optB88-vdW gives SnTe (R-3m) (+0.75% biaxial strain in the (0001) plane) (remark: without LO-TO splitting) a highest zone-center phonon frequency of 157 cm-1. PET-OMat-S (machine-learned potential) gives Ge<sub>2</sub>Pb<sub>5</sub>C (Pmm2, orthorhombic) (remark: without LO-TO splitting) a highest zone-center phonon frequency of 642 cm-1. PBEsol predicts that BiCs<sub>2</sub>OF<sub>5</sub> (I4mm, tetragonal) (cell parameters taken from Cs<sub>2</sub>SbOF<sub>5</sub>) (remark: without LO-TO splitting) has a highest zone-center phonon frequency of 671 cm-1. SevenNet-l3i5+D3(BJ) (machine-learned potential) gives Cs2TeSOF4 (Cm) (remark: without LO-TO splitting) a highest zone-center phonon frequency of 814 cm-1. PBEsol predicts that AlCr<sub>2</sub>B (P6<sub>3</sub>/mmc, hexagonal) (uniaxial strain ∥ [11-20]: +0.8%) (remark: without LO-TO splitting) has a highest zone-center phonon frequency of 730 cm-1. MACE-MPA-0 (machine-learned potential) gives RuCuCaSi<sub>2</sub> (I-4m2, tetragonal) (remark: without LO-TO splitting) a highest zone-center phonon frequency of 325 cm-1. r²SCAN gives BiSbGeO<sub>5</sub> (Cm, monoclinic) (uniaxial strain ∥ [001]: +1.6%) (remark: without LO-TO splitting) a highest zone-center phonon frequency of 896 cm-1. PET-OMAD-S (machine-learned potential) predicts that IrPd (P-6m2) (remark: without LO-TO splitting) has a highest zone-center phonon frequency of 216 cm-1.